Computed values

Compound & Symmetry & Theory & Calculated energy gap [eV] \\
\hline
In$_{8}$As$_{7}$P & F-43m & HSE06 & 0.5 \\
TiGeO$_{4}$ & Cmmm & HSE06 & 2.9 \\